Calculated properties

a-Al$_2$O$_3$ slab with 7.2 surface OH per nm², reaction O-H* + MoCl5 → O-MoCl4* + HCl at a full inhibitor layer of CF3C2H4SH (bound by CF3C2H4SH + OH* → C3H4SF3* + H2O; 2.7 per nm²), less one molecule per cell,, 1.11 nm² surface unit cell by rev-vdW-DF2//r2SCAN+rVV10 (remark: not checked against measurements; an unconfirmed saddle; one patch of a glass that a learned potential made; the slab has a lower form) -> E$_{TS}$ relative to the separated reactants -0.23 eV, activation barrier relative to the adsorbed state 1.53 eV, change in transition-state energy due to the inhibitor (inhibited − uninhibited, most favorable site on each) 0.78 eV
H-free amorphous silicon oxycarbide with 9 at.% C (Si$_{42}$C$_{10}$O$_{64}$ model), reaction Si-C + HF → Si-F + H-C of one molecule with one Si-C bond, at a 1.89 Å scissile bond chosen as representative, where the attacked silicon has 3 O and 1 C ligands and the leaving carbon binds 4 Si, its other bonds at 107°, 114° and 117° to this one by PBE0-D3(BJ) on r2SCAN+rVV10 geometries (remark: barely checked against measurements; the glass is a bond-switching model; probably about 0.2 eV too low, to judge by coupled cluster on molecules) -> reaction barrier measured from the free molecule and the empty glass 2.13 eV, reaction barrier measured from the molecule's most stable state beside the bond 2.38 eV
a-SiO$_2$ slab with 4.1 surface OH per nm², reaction O-H* + MoCp2H2 → O-MoH(C5H5)2* + H2 (MoCp2H2 = bis(cyclopentadienyl)dihydridomolybdenum) at a full inhibitor layer of (dimethylamino)trimethylsilane (bound by SiMe3(NMe2) + H* → SiC3H9* + C2H7N; 2.8 per nm²), less one molecule per cell,, 1.45 nm² surface unit cell by r2SCAN+rVV10 (remark: not checked against measurements; a spectator ligand has slipped on or left its metal; one patch of a glass that a learned potential made; the slab has a lower form) -> E$_{TS}$ relative to the separated reactants 1.76 eV, activation barrier relative to the adsorbed state 2.47 eV, change in transition-state energy due to the inhibitor (inhibited − uninhibited, most favorable site on each) 1.56 eV
a-HfO$_2$ slab with 6.7 surface OH per nm², reaction Ru(tmm)(CO)3 → Ru(tmm)(CO)2* + CO (Ru(tmm)(CO)3 = tricarbonyl(trimethylenemethane)ruthenium) at a full inhibitor layer of acetylacetone (enol) (bound by Hacac + OH* → C5H7O2* + H2O; 3.3 per nm²), less one molecule per cell,, 1.19 nm² surface unit cell by HSE06-D3(BJ)//r2SCAN+rVV10 (remark: not checked against measurements; from a constrained structure, not a true saddle; one patch of a glass that a learned potential made) -> E$_{TS}$ relative to the separated reactants 1.85 eV, activation barrier relative to the adsorbed state 2.41 eV, change in transition-state energy due to the inhibitor (inhibited − uninhibited, most favorable site on each) 1.13 eV
clean (110) facet of W, reaction HfI4 → HfI3* + I* at a full inhibitor layer of acetic acid (bound by AcOH → C2H3O2* + ½ H2; 7.4 per nm²), less one molecule per cell,, 1.48 nm² surface unit cell by rev-vdW-DF2//r2SCAN+rVV10 (remark: not checked against measurements; the inhibitors move aside, over an unknown barrier) -> E$_{TS}$ relative to the separated reactants 1.20 eV, activation barrier relative to the adsorbed state 1.67 eV, change in transition-state energy due to the inhibitor (inhibited − uninhibited, most favorable site on each) 5.90 eV, ΔE, separated reactants → adsorbed products 1.14 eV
amorphous Si3N4 with 4.3 NH2 and 4.3 NH per nm², reaction [C2H4S2]H* + HfCl4 → [C2H4S2]HfCl3* + HCl at a full inhibitor layer of 1,2-ethanedithiol (bound by ethanedithiol + NH2* → C2H5S2* + NH3; 3.4 per nm²), 1.16 nm² cell by HSE06-D3(BJ)//r2SCAN+rVV10 (remark: not checked against measurements; its edge-sharing tetrahedra may be unusually reactive; one patch of a glass that a learned potential made; the reference layer relaxed to a lower form; the slab has a lower form) -> E$_{TS}$ relative to the separated reactants -0.26 eV, activation barrier relative to the adsorbed state 1.07 eV, ΔE, separated reactants → adsorbed products -0.32 eV, ΔE$_{rxn}$ (separated reactants → separated products) -0.10 eV
hydrogenated amorphous silicon carbonitride (a-SiCN:H, 39 at.% H, Si$_{36}$N$_{22}$C$_{28}$H$_{54}$ cell), reaction Si-N + CH3OH → Si-OCH3 + H-N of one molecule with one Si-N bond, one bond picked for low TS energy, r = 1.75 Å, attacked Si coordination: 1 H + 3 N, leaving N coordination: 3 Si (113°, 122° to the bond) by r2SCAN on r2SCAN+rVV10 geometries (remark: barely checked against measurements; the glass is a bond-switching model; probably about 0.2 eV too low, to judge by coupled cluster on molecules; the highest of 2 saddles) -> reaction barrier measured from the free molecule and the empty glass 0.71 eV, reaction barrier measured from the molecule's most stable state beside the bond 0.99 eV
clean (0001) facet of Ru, reaction Hf(NMe2)4 → Hf(NMe2)3* + NMe2* (Hf(NMe2)4 = tetrakis(dimethylamido)hafnium) at a full inhibitor layer of iodoethane (bound by EtI → C2H4* + I* + ½ H2; 2.5 per nm²), 1.57 nm² surface unit cell by rev-vdW-DF2//r2SCAN+rVV10 (remark: not checked against measurements; from a constrained structure, not a true saddle; the inhibitors move aside, over an unknown barrier) -> E$_{TS}$ relative to the separated reactants 1.30 eV, activation barrier relative to the adsorbed state 2.11 eV, change in transition-state energy due to the inhibitor (inhibited − uninhibited, most favorable site on each) 3.86 eV
amorphous WO$_3$, OH coverage 4.1 nm⁻² (native WOx model), reaction O-H* + Ru(tmm)(CO)3 → O-Ru(CO)3(tmm·H)* (Ru(tmm)(CO)3 = tricarbonyl(trimethylenemethane)ruthenium) at a full inhibitor layer of trimethoxy(propyl)silane (bound by Si(nPr)(OMe)3 + H* → SiC5H13O2* + CH4O; 2.0 per nm²), less one molecule per cell,, 1.46 nm² surface unit cell by r2SCAN+rVV10 (remark: not checked against measurements; an unconfirmed saddle; one patch of a glass that a learned potential made) -> E$_{TS}$ relative to the separated reactants 0.12 eV, activation barrier relative to the adsorbed state 0.94 eV, change in transition-state energy due to the inhibitor (inhibited − uninhibited, most favorable site on each) -0.10 eV
CaMgSi$_2$O$_6$ in the amorphous state, reaction Si-O + H2O → Si-OH + H-O of one molecule with one Si-O bond, one representative site: d(Si–O) = 1.62 Å, attacked Si neighbors 4 O, leaving O neighbors 1 Si + 2 Ca, ∠Si–O–X = 94°, 108° from this bond by r2SCAN on r2SCAN+rVV10 geometries (remark: barely checked against measurements; a learned potential made the glass; other bonds change too; probably about 0.2 eV too low, to judge by coupled cluster on molecules; the search is unsure in glasses with a metal; the highest of 2 saddles; a higher saddle may lie on the way) -> reaction barrier measured from the free molecule and the empty glass 1.27 eV
clean (110) facet of Mo, reaction MoO2Cl2 → MoO2Cl* + Cl* at a full inhibitor layer of methanethiol (bound by MeSH → CH3S* + ½ H2; 7.8 per nm²), less one molecule per cell,, 1.54 nm² surface unit cell by r2SCAN+rVV10 (remark: not checked against measurements) -> E$_{TS}$ relative to the separated reactants -0.68 eV, activation barrier relative to the adsorbed state 1.95 eV
a-SiN:H ([H] = 20 at.%, cell composition Si$_{44}$N$_{62}$H$_{26}$), reaction Si-H + HBr → Si-Br + H2 of one molecule with one Si-H bond, local environment of one 1.48 Å bond selected for low product-state energy: target Si linked to 1 H and 3 N, outgoing H to 1 Si by PBE0-D3(BJ) on r2SCAN+rVV10 geometries (remark: barely checked against measurements; the glass is a bond-switching model; probably about 0.2 eV too low, to judge by coupled cluster on molecules) -> reaction barrier measured from the free molecule and the empty glass 0.88 eV, reaction barrier measured from the molecule's most stable state beside the bond 1.67 eV
a-Ta$_2$O$_5$ slab with 4.7 surface OH per nm², reaction [C5H13O2Si]* + Ru(tmm)(CO)3 → [C5H13O2Si]Ru(tmm)(CO)2* + CO (Ru(tmm)(CO)3 = tricarbonyl(trimethylenemethane)ruthenium) at a full inhibitor layer of trimethoxy(propyl)silane (bound by Si(nPr)(OMe)3 + H* → SiC5H13O2* + CH4O; 1.6 per nm²), less one molecule per cell,, 1.27 nm² surface unit cell by rev-vdW-DF2//r2SCAN+rVV10 (remark: not checked against measurements; an unconfirmed saddle; one patch of a glass that a learned potential made; the slab has a lower form) -> E$_{TS}$ relative to the separated reactants 1.39 eV, activation barrier relative to the adsorbed state 1.97 eV
bare TiN(100), reaction Ru(chd)(CO)3 → Ru(chd)(CO)2* + CO* (Ru(chd)(CO)3 = tricarbonyl(1,3-cyclohexadiene)ruthenium) at a full inhibitor layer of butanethiol (bound by BuSH → C4H9S* + ½ H2; 5.6 per nm²), 1.78 nm² cell by rev-vdW-DF2//r2SCAN+rVV10 (remark: not checked against measurements; from a constrained structure, not a true saddle; the reference layer relaxed to a lower form) -> E$_{TS}$ relative to the separated reactants 6.81 eV, change in transition-state energy due to the inhibitor (inhibited − uninhibited, most favorable site on each) 7.27 eV
porous low-k organosilicate glass (SiCOH) with two methyl groups per three Si atoms (simulated as Si$_{27}$C$_{18}$O$_{45}$H$_{54}$), reaction Si-CH3 + HF → Si-F + CH4 of one molecule with one Si-CH3 bond, single site chosen for a low-energy product: bond length 1.84 Å, Si under attack with 3 O and 1 C neighbors, departing C with 3 H and 1 Si neighbors and angles to the bond of 109°, 111° and 113° by rev-vdW-DF2 on r2SCAN+rVV10 geometries (remark: barely checked against measurements; the glass is a bond-switching model; probably about 0.2 eV too low, to judge by coupled cluster on molecules) -> reaction barrier measured from the free molecule and the empty glass 1.52 eV, reaction barrier measured from the molecule's most stable state beside the bond 1.65 eV
amorphous Si2N2O, reaction Si-N + H2 → Si-H + H-N of one molecule with one Si-N bond, at one 1.69 Å bond picked as typical, with the attacked Si bonded to 1 O and 3 N, and the leaving N to 3 Si at angles of 90° and 156° to the bond by r2SCAN on r2SCAN+rVV10 geometries (remark: barely checked against measurements; a learned potential made the glass; probably about 0.2 eV too low, to judge by coupled cluster on molecules; the attacked bond doesn't fully break) -> reaction barrier measured from the free molecule and the empty glass 2.94 eV, reaction barrier measured from the molecule's most stable state beside the bond 2.51 eV
amorphous InGaZnO4 with 6.9 OH per nm², reaction O-H* + Ru(EtCp)2 → O-Ru(EtCp)* + EtCpH (Ru(EtCp)2 = bis(ethylcyclopentadienyl)ruthenium) at a full inhibitor layer of butanethiol (bound by BuSH + OH* → C4H9S* + H2O; 5.2 per nm²), less one molecule per cell,, 1.16 nm² cell by optB88-vdW//r2SCAN+rVV10 (remark: not checked against measurements; a higher saddle may lie on the way; a lower path may exist; a spectator ligand has slipped on or left its metal; one patch of a glass that a learned potential made; the reference layer relaxed to a lower form; the slab has a lower form) -> E$_{TS}$ relative to the separated reactants 3.02 eV, activation barrier relative to the adsorbed state 4.00 eV, change in transition-state energy due to the inhibitor (inhibited − uninhibited, most favorable site on each) 2.70 eV
clean (111) facet of Pt, reaction Ru(tmm)(CO)3 → Ru(tmm)(CO)2* + CO* (Ru(tmm)(CO)3 = tricarbonyl(trimethylenemethane)ruthenium) at a full inhibitor layer of bis(dimethylamino)dimethylsilane (bound by SiMe2(NMe2)2 → SiC6H17N2* + ½ H2; 1.2 per nm²), 1.67 nm² surface unit cell by r2SCAN+rVV10 (remark: not checked against measurements) -> E$_{TS}$ relative to the separated reactants -2.27 eV, activation barrier relative to the adsorbed state 0.01 eV, change in transition-state energy due to the inhibitor (inhibited − uninhibited, most favorable site on each) 1.43 eV, ΔE, separated reactants → adsorbed products -3.18 eV
clean (001) surface of C54-TiSi$_2$, reaction [C2H3O2]* + Ru(tmm)(CO)3 → [C2H3O2]Ru(tmm)(CO)2* + CO (Ru(tmm)(CO)3 = tricarbonyl(trimethylenemethane)ruthenium) at a full inhibitor layer of acetic acid (bound by AcOH → C2H3O2* + H*; 3.2 per nm²), less one molecule per cell,, 1.57 nm² surface unit cell by optB88-vdW//r2SCAN+rVV10 (remark: not checked against measurements; an unconfirmed saddle; the slab has a lower form) -> E$_{TS}$ relative to the separated reactants 0.33 eV
clean, stepped (001) surface of silicon (2×1, SB steps, rebonded edge), reaction Ge2H6(g) → Ge2H5* + H* (dissociative adsorption) at two neighbouring rebonded atoms at a step's foot (bare Si and bare Si), surface cell area 4.73 nm² by HSE06-D3(BJ)//r2SCAN+rVV10 (remark: r2SCAN+rVV10 missed its lab check on barriers; the steps were kept buckled, though a level form with spins is lower in some methods) -> E$_{TS}$ relative to separated reactants -0.77 eV
Si$_{0.5}$Ge$_{0.5}$(100)-(2×1) with the dangling bond of each dimer atom saturated by one H, reaction Ge-H* + SiH3Me → Ge-SiH2Me* + H2 (SiH3Me = methylsilane), 1.22 nm² surface unit cell by ωB97M-V//r2SCAN+rVV10 with a CCSD(T) cluster correction (remark: r2SCAN+rVV10 missed its lab check on barriers; one random arrangement of the alloy) -> E$_{TS}$ relative to the separated reactants 2.02 eV
BSG (Si$_{30}$B$_8$O$_{72}$, B:Si = 4:15), reaction Si-O + HF → Si-F + H-O of one molecule with one Si-O bond, for cleavage of one 1.63 Å bond selected for a low transition-state energy, where the attacked Si has 4 O neighbors and the departing O has 2 Si neighbors, with an Si–O–Si angle of 133° by rev-vdW-DF2 on r2SCAN+rVV10 geometries (remark: barely checked against measurements; the glass is a bond-switching model; probably about 0.2 eV too low, to judge by coupled cluster on molecules) -> reaction barrier measured from the free molecule and the empty glass 0.60 eV, reaction barrier measured from the molecule's most stable state beside the bond 1.08 eV
Si$_{30}$C$_{10}$O$_{55}$H$_{30}$ model of organosilicate glass (SiCOH) with a methyl-to-silicon ratio of 1:3, reaction Si-O + HCl → Si-Cl + H-O of one molecule with one Si-O bond, r(Si–O) = 1.63 Å, θ(Si–O–Si) = 151°, one bond selected for low E$_{product}$, attacked Si CN = 3 (O) + 1 (C), leaving O CN = 2 (Si) by rev-vdW-DF2 on r2SCAN+rVV10 geometries (remark: barely checked against measurements; the glass is a bond-switching model; probably about 0.2 eV too low, to judge by coupled cluster on molecules) -> reaction barrier measured from the free molecule and the empty glass 0.98 eV, reaction barrier measured from the molecule's most stable state beside the bond 1.03 eV